Relaxed structures from a DFT study of Bi on Ga's site in GaAs (F-43m)

They can include metastable forms and reference structures, such as a clean host or a free molecule. Learned potentials proposed many of the starting structures, and made any amorphous part.

A periodic cell (As128BiGa127, charge +2), relaxed in HSE06:
256
Lattice="-11.3671 11.3671 11.3671 11.3671 -11.3671 11.3671 11.3671 11.3671 -11.3671" pbc="T T T"
Ga 11.358 8.54 -8.54
As 12.799 7.123 -7.123
As 9.946 9.953 -7.108
As 7.109 12.787 -7.099
Ga 11.314 5.747 -5.747
Ga 8.509 8.546 -5.699
As 12.919 4.394 -4.394
As 7.078 4.266 -4.266
As 9.942 7.131 -4.266
As 7.1 9.953 -4.262
As 4.262 12.789 -4.261
Ga 8.461 5.747 -2.894
Ga 5.668 8.54 -2.85
Ga 5.656 2.842 -2.841
Bi 11.367 2.842 -2.841
Ga 17.077 2.842 -2.841
Ga 14.272 5.747 -2.789
Ga 11.367 8.552 -2.841
Ga 8.523 11.375 -2.845
Ga 5.683 14.209 -2.842
Ga 2.839 17.048 -2.839
As 7.078 1.417 -1.417
As 18.481 1.42 -1.42
As 4.252 4.264 -1.419
As 15.656 4.266 -1.417
As 7.085 7.124 -1.409
As 12.791 7.131 -1.417
As 4.257 9.951 -1.42
As 9.944 9.956 -1.419
As 7.104 12.789 -1.422
As 4.262 15.628 -1.422
As 12.919 1.289 -1.289
As 9.814 4.394 -1.289
Ga 5.663 -0.016 0.016
Ga 17.066 0.001 -0.001
Ga 2.834 2.838 0.002
Ga 0.002 5.681 -0.003
Ga 5.668 5.683 -0.001
Ga 2.842 8.522 -0.006
Ga 8.526 8.541 -0.001
Ga 5.686 11.367 -0.006
Ga 2.843 14.205 -0.008
Ga 5.68 17.044 0.001
Ga 2.835 19.889 0.001
Ga 11.314 -0.064 0.064
Ga 8.461 2.789 0.064
Ga 14.272 2.894 0.064
Ga 11.419 5.747 0.064
As 1.421 -1.416 1.416
As 7.099 -1.426 1.426
As 12.799 -1.44 1.44
As 18.474 -1.422 1.422
As -1.42 1.422 1.421
As 4.256 1.421 1.425
As 9.942 1.417 1.448
As 15.648 1.41 1.44
As 1.419 4.261 1.421
As 7.085 4.274 1.44
As 12.791 4.266 1.448
As 4.259 7.105 1.422
As 9.935 7.124 1.44
As 1.42 9.943 1.414
As 7.103 9.95 1.422
As 4.266 12.788 1.414
As 1.422 15.631 1.411
Ga 5.677 -2.848 2.848
Ga 17.044 -2.836 2.836
Ga 2.835 0 2.845
Ga 19.892 0.006 2.839
Ga 0 2.842 2.842
Ga -2.836 5.684 2.845
Ga 2.842 5.677 2.839
Ga 0.008 8.51 2.827
Ga 5.689 8.52 2.836
Ga 2.857 11.351 2.821
Ga 8.531 11.367 2.839
Ga 0 14.209 2.815
Ga 5.698 14.2 2.827
Ga 2.84 17.049 2.826
Ga 11.358 -2.857 2.857
Ga 8.509 -0.016 2.863
Ga 14.208 0.001 2.857
Ga 5.669 2.833 2.857
Ga 11.367 2.842 2.869
Ga 17.065 2.85 2.857
Ga 8.526 5.683 2.858
Ga 14.224 5.699 2.863
Ga 11.375 8.54 2.857
As -1.433 9.927 4.244
As 1.424 12.784 4.236
As -1.425 15.633 4.236
As 4.281 15.641 4.244
As 7.107 -4.262 4.262
As 12.788 -4.268 4.268
As 18.466 -4.258 4.258
As 4.263 -1.418 4.262
As 9.946 -1.425 4.27
As 15.63 -1.422 4.266
As 1.419 1.422 4.263
As 7.1 1.421 4.27
As 12.789 1.419 4.273
As -1.42 4.261 4.263
As 4.257 4.263 4.268
As 9.944 4.264 4.273
As 15.633 4.262 4.269
As -4.264 7.101 4.262
As 1.42 7.097 4.259
As 7.103 7.105 4.266
As 12.787 7.108 4.27
As 4.267 9.941 4.258
As 9.945 9.951 4.268
As 7.111 12.788 4.259
Ga 0.052 11.304 5.62
Ga 2.905 14.156 5.62
Ga -2.906 14.261 5.62
Ga 5.699 -5.685 5.685
Ga 11.364 -5.686 5.686
Ga 17.03 -5.668 5.668
Ga 2.84 -2.826 5.685
Ga 8.525 -2.845 5.69
Ga 14.202 -2.839 5.683
Ga -0.004 0.008 5.682
Ga 5.68 -0.001 5.69
Ga 11.363 -0.002 5.691
Ga 17.047 0.006 5.683
Ga -2.84 2.844 5.686
Ga 2.839 2.839 5.686
Ga 8.523 2.838 5.691
Ga 14.21 2.845 5.691
Ga -5.681 5.684 5.69
Ga 0.003 5.676 5.682
Ga 5.686 5.677 5.684
Ga 11.37 5.686 5.691
Ga -2.841 8.509 5.685
Ga 2.857 8.505 5.668
Ga 8.531 8.522 5.683
Ga 5.704 11.351 5.668
As -1.552 12.657 6.974
As 7.114 -7.103 7.103
As 12.785 -7.105 7.105
As 9.947 -4.263 7.106
As 15.623 -4.259 7.105
As 4.281 -4.244 7.094
As 1.422 -1.411 7.103
As 7.109 -1.416 7.104
As 12.786 -1.421 7.106
As -1.421 1.423 7.105
As 4.262 1.422 7.106
As 9.946 1.421 7.107
As -4.263 4.261 7.106
As 1.42 4.26 7.105
As 7.104 4.261 7.106
As 12.787 4.262 7.107
As -1.423 7.094 7.103
As 4.266 7.098 7.105
As 9.947 7.104 7.106
As 15.625 7.099 7.104
As -4.282 9.927 7.093
As 1.424 9.92 7.101
As 7.111 9.943 7.105
As 4.289 12.784 7.101
Ga 11.367 -8.525 8.526
Ga 8.533 -5.682 8.529
Ga 14.201 -5.681 8.522
Ga 5.698 -2.827 8.534
Ga 11.367 -2.842 8.525
Ga 2.843 0.007 8.529
Ga 8.528 0.002 8.528
Ga 14.206 0.003 8.523
Ga 0 2.842 8.526
Ga 5.683 2.842 8.526
Ga 11.367 2.842 8.525
Ga -2.844 5.676 8.529
Ga 2.843 5.676 8.522
Ga 8.528 5.681 8.523
Ga -5.699 8.51 8.534
Ga 0 8.498 8.526
Ga 5.698 8.511 8.517
Ga 11.367 8.525 8.525
Ga 2.905 11.304 8.473
Ga 8.533 11.365 8.522
Ga -2.906 11.304 8.578
As 12.785 -9.946 9.946
As 9.948 -7.105 9.946
As 7.111 -4.259 9.946
As 12.786 -4.263 9.945
As 4.266 -1.414 9.946
As 9.947 -1.421 9.945
As 1.42 1.423 9.946
As 7.104 1.422 9.945
As 12.787 1.421 9.944
As -1.421 4.26 9.946
As 4.262 4.261 9.945
As 9.946 4.262 9.944
As -4.267 7.097 9.947
As 1.422 7.094 9.948
As 7.109 7.1 9.947
As 12.787 7.104 9.945
As -7.112 9.942 9.946
As -1.425 9.92 9.95
As 9.947 9.946 9.945
As 4.281 9.927 9.958
Ga 11.364 -11.365 11.365
Ga 8.532 -8.522 11.369
Ga 5.704 -5.668 11.383
Ga 2.857 -2.821 11.383
Ga 8.531 -2.839 11.367
Ga 0.003 0.008 11.369
Ga 5.686 0.006 11.367
Ga 11.37 -0.002 11.36
Ga -2.84 2.839 11.365
Ga 2.839 2.844 11.365
Ga 8.523 2.845 11.36
Ga -0.004 5.676 11.37
Ga 5.68 5.684 11.361
Ga 11.363 5.686 11.36
Ga -2.858 8.505 11.383
Ga 2.84 8.51 11.366
Ga 8.525 8.528 11.361
As 7.111 -7.105 12.792
As 4.267 -4.258 12.793
As 9.946 -4.268 12.783
As 1.42 -1.414 12.792
As 7.103 -1.422 12.785
As -1.42 1.422 12.788
As 4.257 1.42 12.783
As 9.945 1.42 12.778
As -4.258 4.263 12.783
As 1.419 4.261 12.788
As 7.1 4.263 12.781
As -7.104 7.105 12.785
As -1.421 7.097 12.792
As 4.263 7.101 12.789
As 9.946 7.108 12.781
Ga 5.689 -2.836 14.215
Ga 2.842 0.006 14.212
Ga 8.526 0.001 14.193
Ga 0 2.842 14.209
Ga 5.668 2.85 14.194
Ga -2.842 5.677 14.212
Ga 2.835 5.684 14.206
Ga 8.509 5.699 14.188
As 4.259 -1.422 15.629
As 1.419 1.422 15.63
As 7.085 1.41 15.611
As -1.42 4.261 15.63
As 4.256 4.263 15.626
Ga -2.834 2.838 17.049
Ga 2.834 2.845 17.049
Ga 2.842 -2.839 17.057
Ga 0.002 0.003 17.053
Ga 5.668 0.001 17.052
As 1.419 -1.421 18.473
As -1.419 1.421 18.472
As 4.253 1.42 18.47
Ga 2.834 -0.002 19.896

A periodic cell (As128BiGa127, charge +1, net moment 1 μB), relaxed in HSE06:
256
Lattice="-11.3671 11.3671 11.3671 11.3671 -11.3671 11.3671 11.3671 11.3671 -11.3671" pbc="T T T"
Ga 11.365 8.527 -8.529
As 9.943 9.945 -7.108
As 7.106 12.783 -7.102
Ga 5.681 5.687 -5.683
Ga 8.504 8.529 -5.705
As 4.261 7.105 -4.262
As 9.914 7.096 -4.294
As 7.1 9.945 -4.265
As 4.263 12.776 -4.251
Ga 14.234 5.622 -2.903
Ga 11.305 8.551 -2.903
Ga 5.681 2.842 -2.838
Ga 2.843 5.69 -2.835
Ga 8.512 5.681 -2.844
Ga 5.679 8.527 -2.843
Ga 2.839 11.36 -2.835
Ga 8.513 11.375 -2.85
Ga 5.679 14.209 -2.84
Ga 2.839 17.049 -2.838
As 12.624 6.941 -1.584
As 1.421 1.42 -1.42
As 9.914 4.231 -1.429
As 15.631 4.248 -1.423
As 4.261 4.263 -1.42
As 1.42 7.107 -1.418
As 7.098 7.103 -1.422
As 4.262 9.943 -1.418
As 9.931 9.948 -1.423
As 1.421 12.787 -1.42
As 7.1 12.79 -1.42
As 4.261 15.63 -1.42
As 1.423 18.474 -1.421
Ga 11.365 -0.004 0.002
Ga 2.841 2.842 0
Ga 8.503 2.82 0.004
Ga 14.208 2.826 0
Ga 11.305 5.622 0.026
Ga 0.003 5.682 -0.001
Ga 5.679 5.682 0.002
Ga 2.841 8.525 0
Ga 8.509 8.525 0
Ga 0.003 11.368 0.002
Ga 5.679 11.368 -0.001
Ga 2.841 14.209 0
Ga 0.006 17.057 0.002
As 7.103 -1.422 1.42
As 18.47 -1.422 1.42
As -1.41 1.409 1.422
As 4.261 1.42 1.42
As 9.943 1.417 1.42
As 15.63 1.415 1.422
As 12.785 4.248 1.423
As 1.421 4.263 1.42
As 7.1 4.26 1.42
As -1.416 7.103 1.422
As 4.262 7.107 1.418
As 9.931 7.102 1.423
As 1.42 9.943 1.418
As 7.098 9.947 1.422
As -1.418 12.79 1.42
As 4.261 12.787 1.42
As 1.421 15.63 1.42
As -1.421 18.473 1.42
Ga 2.84 0.001 2.838
Ga 8.524 -0.004 2.84
Ga 14.207 -0.004 2.843
Ga 19.891 -0.002 2.838
Ga 0.001 2.842 2.838
Ga 5.679 2.842 2.84
Ga 17.052 2.829 2.844
Ga -2.83 5.681 2.844
Ga 2.839 5.69 2.835
Ga 0.003 8.527 2.843
Ga 5.679 8.524 2.843
Ga 2.843 11.36 2.835
Ga 8.512 11.369 2.844
Ga 0.003 14.209 2.84
Ga 5.681 14.209 2.838
Ga 2.843 17.049 2.838
Ga -2.842 17.054 2.84
Ga 11.358 2.83 2.85
Ga 14.182 5.621 2.904
Ga 8.513 5.675 2.85
Ga 11.304 8.499 2.904
Ga -2.831 11.375 2.85
As 12.788 -4.262 4.262
As 4.263 -1.42 4.257
As 9.957 -1.42 4.251
As 15.628 -1.422 4.262
As 1.421 1.423 4.259
As 7.106 1.423 4.258
As 12.788 1.417 4.265
As 15.638 4.231 4.294
As -1.416 4.26 4.265
As 4.263 4.274 4.251
As 9.944 4.261 4.265
As -4.232 7.096 4.294
As 1.421 7.106 4.262
As 7.1 7.105 4.265
As 12.785 7.102 4.278
As -1.418 9.945 4.265
As 4.261 9.945 4.262
As 9.914 9.955 4.295
As -4.262 12.79 4.265
As 1.419 12.777 4.252
As 7.098 12.79 4.265
As -1.424 15.627 4.258
As 4.261 15.627 4.259
As 1.419 18.47 4.258
Ga 11.37 -5.682 5.683
Ga 2.841 -2.842 5.668
Ga 8.546 -2.846 5.662
Ga 14.208 -2.842 5.684
Ga -0.009 0.008 5.672
Ga 5.685 0.002 5.671
Ga 11.368 -0.004 5.684
Ga 17.046 -0.002 5.684
Ga -2.845 2.844 5.682
Ga 8.523 2.84 5.686
Ga 14.204 2.82 5.705
Ga 2.837 2.863 5.662
Ga -5.682 5.681 5.696
Ga 0.001 5.687 5.683
Ga 5.679 5.685 5.684
Ga 11.358 5.675 5.695
Ga -2.821 8.529 5.705
Ga 2.841 8.525 5.684
Ga 8.503 8.521 5.705
Ga -5.676 11.375 5.695
Ga 0.003 11.365 5.684
Ga 5.681 11.363 5.683
Ga -2.84 14.211 5.686
Ga 2.845 14.188 5.662
Ga -0.003 17.049 5.672
As 12.786 -7.093 7.116
As 4.264 -4.265 7.09
As 9.95 -4.262 7.102
As 1.418 -1.419 7.09
As 7.135 -1.412 7.073
As 12.788 -1.422 7.105
As -1.423 1.423 7.103
As 9.951 1.423 7.102
As 4.271 1.453 7.073
As -4.261 4.26 7.11
As 1.421 4.267 7.102
As 7.106 4.268 7.102
As 12.788 4.26 7.109
As -7.104 7.103 7.11
As -1.41 7.103 7.116
As 4.261 7.105 7.105
As 9.943 7.105 7.109
As -4.261 9.945 7.108
As 1.421 9.945 7.105
As 7.092 9.947 7.116
As -7.106 12.79 7.109
As -1.424 12.783 7.102
As 4.261 12.784 7.102
As -4.268 15.627 7.102
As 1.412 15.599 7.073
Ga 11.37 -8.526 8.527
Ga 8.536 -5.692 8.517
Ga 5.745 -2.868 8.463
Ga 11.37 -2.843 8.524
Ga 8.537 0.002 8.523
Ga 2.815 0.062 8.463
Ga 11.368 2.841 8.529
Ga -0.009 2.853 8.517
Ga 5.685 2.854 8.523
Ga -2.843 5.687 8.527
Ga 2.839 5.687 8.524
Ga 8.524 5.685 8.529
Ga -5.683 8.527 8.529
Ga 0.006 8.527 8.532
Ga 5.676 8.523 8.532
Ga 11.365 8.524 8.529
Ga -8.524 11.368 8.529
Ga -2.842 11.365 8.529
Ga 2.843 11.363 8.524
Ga 8.525 11.363 8.527
Ga -0.003 14.197 8.523
Ga 5.691 14.197 8.517
As 4.427 -1.256 9.781
As 9.95 -7.107 9.947
As 7.118 -4.265 9.944
As 9.951 -1.42 9.945
As 1.418 1.435 9.945
As 7.135 1.452 9.938
As -1.424 4.267 9.947
As 4.263 4.268 9.945
As 9.957 4.274 9.945
As -4.264 7.106 9.947
As 1.423 7.104 9.949
As 7.103 7.105 9.948
As -7.108 9.943 9.946
As -1.421 9.945 9.947
As 4.259 9.946 9.949
As 9.946 9.945 9.947
As -4.275 12.777 9.945
As 1.419 12.783 9.945
As 7.106 12.784 9.947
Ga 5.745 -5.746 11.341
Ga -0.063 0.062 11.341
Ga 8.546 -8.547 11.363
Bi 2.842 -2.841 11.368
Ga 8.541 -2.842 11.367
Ga 5.745 0.062 11.393
Ga -2.864 2.863 11.363
Ga 2.841 2.858 11.367
Ga 8.546 2.863 11.371
Ga -5.691 5.69 11.365
Ga -0.002 5.687 11.366
Ga 5.684 5.687 11.369
Ga -8.526 8.525 11.367
Ga -2.842 8.525 11.367
Ga 2.841 8.525 11.367
Ga 8.525 8.525 11.367
Ga -11.361 11.36 11.365
Ga -5.691 11.36 11.369
Ga 5.684 11.363 11.366
As 7.135 -7.136 12.797
As 7.118 -1.419 12.79
As 4.264 1.435 12.79
As -1.453 1.452 12.797
As -4.275 4.274 12.789
As 1.419 4.268 12.789
As 7.106 4.267 12.787
As -7.108 7.107 12.788
As -1.421 7.105 12.787
As 4.259 7.104 12.786
As -9.944 9.943 12.788
As 1.423 9.946 12.785
As 4.426 -4.428 12.952
As 1.255 -1.257 12.952
Ga -0.003 2.854 14.211
Ga 5.691 2.853 14.217
Ga -2.842 5.685 14.205
Ga 2.843 5.687 14.21
Ga -5.683 8.524 14.205
Ga 0.006 8.523 14.202
Ga 5.676 8.527 14.202
Ga 5.744 -2.816 14.27
Ga 2.867 0.062 14.271
As 4.264 -1.419 15.644
As -1.424 4.268 15.632
As 4.261 4.267 15.632
As -4.261 7.105 15.626
As 7.093 7.103 15.619
As 1.412 1.452 15.661
Ga -2.84 2.84 17.049
Ga -5.676 5.675 17.039
Ga 2.841 -2.842 17.067
Ga -0.003 0.002 17.063
Ga 2.845 2.863 17.072
As 1.419 -1.42 18.477
As -1.424 1.423 18.477
As -4.262 4.261 18.47

A periodic cell (As128BiGa127), relaxed in HSE06:
256
Lattice="-11.3671 11.3671 11.3671 11.3671 -11.3671 11.3671 11.3671 11.3671 -11.3671" pbc="T T T"
Ga 11.365 8.466 -8.465
Ga 8.465 11.366 -8.465
As 7.105 7.106 -7.105
As 12.794 7.062 -7.062
As 9.946 9.946 -7.1
As 7.062 12.794 -7.061
Ga 5.685 5.685 -5.684
Ga 11.367 5.656 -5.655
Ga 8.524 8.524 -5.679
Ga 5.655 11.367 -5.655
As 7.111 4.266 -4.266
As 4.266 7.111 -4.266
As 9.947 7.103 -4.261
As 7.102 9.947 -4.261
As 12.789 4.245 -4.245
As 4.245 12.789 -4.244
Ga 5.692 2.846 -2.846
Ga 11.366 2.831 -2.831
Ga 17.047 2.844 -2.843
Ga 2.846 5.692 -2.846
Ga 8.528 5.686 -2.84
Ga 14.207 5.682 -2.839
Ga 5.686 8.528 -2.84
Ga 11.367 8.525 -2.842
Ga 2.831 11.366 -2.831
Ga 8.524 11.367 -2.842
Ga 5.681 14.208 -2.838
Ga 2.843 17.047 -2.843
As 1.61 1.61 -1.61
As 7.105 1.422 -1.422
As 12.79 1.416 -1.416
As 18.467 1.421 -1.421
As 4.305 4.305 -1.426
As 9.946 4.262 -1.419
As 15.628 4.265 -1.42
As 1.422 7.106 -1.422
As 7.122 7.122 -1.422
As 12.787 7.105 -1.421
As 4.262 9.946 -1.419
As 9.951 9.951 -1.423
As 1.416 12.79 -1.416
As 7.105 12.787 -1.42
As 4.264 15.628 -1.419
As 1.421 18.468 -1.421
Bi 0 0.001 0.001
Ga 5.689 0 0
Ga 11.367 0 0
Ga 17.045 0 0
Ga 8.525 2.843 0
Ga 14.209 2.843 0
Ga 2.901 2.901 0.001
Ga 0 5.689 0
Ga 5.711 5.712 0
Ga 11.367 5.684 0
Ga 2.843 8.525 0
Ga 8.536 8.536 0.001
Ga 0 11.367 0
Ga 5.683 11.367 0
Ga 2.843 14.209 0
Ga 0 17.045 0
As 7.106 -1.422 1.423
As 12.79 -1.416 1.416
As 18.467 -1.421 1.422
As 4.266 1.421 1.421
As 9.944 1.416 1.416
As 15.629 1.423 1.423
As 1.421 4.266 1.421
As 7.106 4.265 1.42
As 12.788 4.262 1.42
As -1.422 7.106 1.423
As 4.264 7.106 1.42
As 9.947 7.105 1.421
As 1.416 9.944 1.416
As 7.105 9.947 1.421
As -1.416 12.79 1.416
As 4.262 12.788 1.42
As 1.422 15.629 1.423
As -1.421 18.468 1.421
As 1.61 -1.611 1.61
As -1.611 1.611 1.611
Ga 5.692 -2.846 2.846
Ga 11.366 -2.831 2.831
Ga 17.047 -2.843 2.844
Ga 8.525 0 2.843
Ga 14.209 0 2.843
Ga 5.687 2.843 2.844
Ga 11.368 2.831 2.831
Ga 17.042 2.846 2.846
Ga -2.846 5.692 2.847
Ga 2.843 5.687 2.844
Ga 8.527 5.681 2.839
Ga 14.206 5.686 2.841
Ga 0 8.525 2.843
Ga 5.681 8.527 2.839
Ga 11.367 8.525 2.842
Ga -2.831 11.366 2.831
Ga 2.831 11.368 2.831
Ga 8.524 11.367 2.842
Ga 0 14.209 2.843
Ga 5.686 14.206 2.841
Ga -2.843 17.047 2.844
Ga 2.846 17.043 2.846
Ga 2.901 0.001 2.901
Ga 0.001 2.901 2.901
As 12.789 -4.245 4.245
As 9.945 4.245 4.245
As 4.245 9.945 4.245
As -4.245 12.789 4.245
As 7.111 -4.266 4.266
As 4.305 -1.426 4.305
As 9.946 -1.419 4.262
As 15.628 -1.42 4.265
As 1.421 1.421 4.267
As 7.106 1.42 4.265
As 12.788 1.42 4.262
As -1.427 4.305 4.305
As 4.262 4.262 4.262
As 15.623 4.266 4.266
As -4.266 7.111 4.266
As 1.42 7.106 4.265
As 7.101 7.101 4.257
As 12.787 7.103 4.261
As -1.42 9.946 4.262
As 9.945 9.945 4.262
As 1.42 12.788 4.262
As 7.103 12.787 4.261
As -1.42 15.628 4.265
As 4.266 15.623 4.266
Ga 5.685 -5.685 5.685
Ga 11.367 -5.655 5.656
Ga 2.846 -2.846 5.692
Ga 8.528 -2.84 5.686
Ga 14.207 -2.839 5.682
Ga 0 0 5.69
Ga 5.711 0 5.712
Ga 11.367 0 5.684
Ga -2.846 2.846 5.692
Ga 2.843 2.843 5.687
Ga 8.527 2.839 5.682
Ga 14.206 2.841 5.686
Ga -5.685 5.685 5.685
Ga 0 5.712 5.712
Ga 5.682 5.683 5.683
Ga 11.367 5.656 5.656
Ga -2.84 8.529 5.686
Ga 2.839 8.527 5.682
Ga 8.521 8.521 5.676
Ga -5.656 11.367 5.656
Ga 0 11.367 5.684
Ga 5.656 11.367 5.656
Ga -2.839 14.208 5.682
Ga 2.84 14.206 5.686
As 7.105 -7.105 7.106
As 12.794 -7.062 7.062
As 4.266 -4.266 7.111
As 9.947 -4.261 7.103
As 1.422 -1.422 7.106
As 7.122 -1.422 7.122
As 12.787 -1.421 7.106
As -1.422 1.423 7.106
As 4.264 1.42 7.106
As 9.947 1.421 7.105
As -4.266 4.266 7.111
As 1.42 4.265 7.106
As 7.101 4.256 7.101
As 12.787 4.261 7.103
As -7.105 7.106 7.106
As -1.422 7.123 7.123
As 4.256 7.101 7.101
As 9.94 7.063 7.063
As -4.261 9.947 7.103
As 1.421 9.948 7.105
As 7.063 9.941 7.063
As -7.062 12.794 7.062
As -1.421 12.787 7.105
As 4.261 12.787 7.103
Ga 11.366 -8.466 8.466
Ga 8.524 -5.68 8.524
Ga 5.686 -2.84 8.529
Ga 11.367 -2.842 8.525
Ga 2.843 0 8.526
Ga 8.536 0.001 8.536
Ga 0 2.843 8.526
Ga 5.681 2.839 8.527
Ga 11.367 2.842 8.525
Ga -2.84 5.686 8.529
Ga 2.839 5.682 8.527
Ga 8.521 5.676 8.521
Ga -5.68 8.524 8.524
Ga 0.001 8.536 8.536
Ga 5.676 8.521 8.521
Ga 11.369 8.466 8.466
Ga -8.466 11.366 8.466
Ga -2.842 11.367 8.525
Ga 2.842 11.367 8.525
Ga 8.466 11.369 8.467
As 9.758 9.758 9.759
As 9.946 -7.1 9.946
As 7.103 -4.261 9.948
As 4.262 -1.419 9.947
As 1.416 1.416 9.944
As 7.105 1.421 9.948
As 4.245 4.245 9.945
As -1.42 4.262 9.947
As 9.945 4.262 9.945
As -4.261 7.103 9.948
As 1.421 7.105 9.948
As 7.062 7.063 9.941
As -7.1 9.946 9.946
As 4.262 9.945 9.945
As 9.951 -1.423 9.952
As -1.423 9.951 9.952
Ga 8.465 -8.465 11.366
Ga 5.655 -5.655 11.367
Ga 2.831 -2.831 11.366
Ga 8.524 -2.842 11.367
Ga 0 0 11.367
Ga 5.684 0 11.367
Ga -2.831 2.831 11.366
Ga 2.831 2.831 11.368
Ga 8.524 2.842 11.367
Ga -5.656 5.656 11.367
Ga 0 5.684 11.367
Ga 5.656 5.656 11.367
Ga -8.466 8.466 11.366
Ga -2.842 8.525 11.367
Ga 2.842 8.525 11.367
Ga 8.466 8.466 11.369
As 7.062 -7.062 12.794
As 4.245 -4.244 12.789
As 1.416 -1.416 12.79
As 7.105 -1.421 12.787
As -1.416 1.416 12.79
As 4.262 1.42 12.788
As -4.245 4.245 12.789
As 1.42 4.262 12.788
As 7.103 4.261 12.787
As -7.062 7.062 12.794
As -1.421 7.105 12.787
As 4.261 7.103 12.787
Ga 5.681 -2.838 14.208
Ga 2.843 0 14.209
Ga 0 2.843 14.209
Ga 5.686 2.841 14.206
Ga -2.839 5.682 14.208
Ga 2.84 5.686 14.206
As 4.265 -1.42 15.628
As 1.422 1.423 15.629
As -1.42 4.265 15.628
As 4.266 4.266 15.624
Ga 2.843 -2.843 17.047
Ga 0 0 17.045
Ga -2.843 2.843 17.047
Ga 2.846 2.846 17.043
As 1.421 -1.421 18.468
As -1.421 1.421 18.468
